crystal; space group; theory; result
Ru2CuO6; P4_2/mnm, no. 136; r2SCAN; "volume magnetization μ0M 0.002 T; spin polarization P at the Fermi energy -21 %"
NpSrCsCl6; P-31c, no. 163; r²SCAN+U; volume magnetization μ0M 0.13 T
NiPd9Pt2; P4/mmm; r2SCAN; "volume magnetization μ0M 0.32 T; spin polarization P at the Fermi energy -58 %"
Co12ZrB6; R-3m, no. 166; r2SCAN; "volume magnetization μ0M 0.60 T; spin polarization P at the Fermi energy -30 %"
KCr(C2O4)2·2H2O; C2/m; r²SCAN+U; volume magnetization μ0M 0.15 T
PtCo8Nb3; P3m1, no. 156; r2SCAN; "volume magnetization μ0M 1.05 T; spin polarization P at the Fermi energy -20 %"
Fe9Mo2Hf; R-3m, no. 166; r2SCAN; "volume magnetization μ0M 1.53 T; spin polarization P at the Fermi energy 19 %"
Am4LaN5; I4/m, no. 87; r2SCAN; "volume magnetization μ0M 1.73 T; spin polarization P at the Fermi energy 100 %"
MoMnTlF6; P-31c, no. 163; r²SCAN+U; volume magnetization μ0M 0.57 T
IrCs2Cl2F4; I4/mmm, no. 139; r²SCAN+rVV10; volume magnetization μ0M 0.059 T
Cs2NaCu2Cl6; C2/m; r²SCAN+rVV10; "volume magnetization μ0M 0.038 T; spin polarization P at the Fermi energy -100 %"
V2Ni8Pt; C2/m; r2SCAN; "volume magnetization μ0M 0.22 T; spin polarization P at the Fermi energy -34 %"
PuBrCl2; Cc, no. 9; r²SCAN+rVV10; volume magnetization μ0M 0.45 T
SnNi6Se2; I4mm, no. 107; r2SCAN; "volume magnetization μ0M 0.015 T; spin polarization P at the Fermi energy 23 %"
Cu5Mn; Cmmm, no. 65; r2SCAN; "volume magnetization μ0M 0.67 T; spin polarization P at the Fermi energy -17 %"
La10Si3Sb3; P-62m, no. 189; r2SCAN; "volume magnetization μ0M 0.14 T; spin polarization P at the Fermi energy -26 %"
Cr2O13P3; P2_1/c, no. 14; r²SCAN+U; "volume magnetization μ0M 0.052 T; spin polarization P at the Fermi energy 100 %"
CaNiPd; Imma; r2SCAN; "volume magnetization μ0M 0.057 T; spin polarization P at the Fermi energy -14 %"
NbNa3F7; Cm, no. 8; r2SCAN; volume magnetization μ0M 0.079 T
NpZnF6; Fm-3m, no. 225; r²SCAN+U; volume magnetization μ0M 0.24 T
PdFe2Ta; P4/mmm, no. 123; r2SCAN; "volume magnetization μ0M 0.62 T; spin polarization P at the Fermi energy -93 %"
Al6Ni6Zr; Immm, no. 71; r2SCAN; "volume magnetization μ0M 0.047 T; spin polarization P at the Fermi energy 25 %"
Ru4Bi3YO14; R-3m, no. 166; r2SCAN; "volume magnetization μ0M 0.013 T; spin polarization P at the Fermi energy -19 %"
Ti6NbGa5; Immm; r2SCAN; "volume magnetization μ0M 0.094 T; spin polarization P at the Fermi energy 33 %"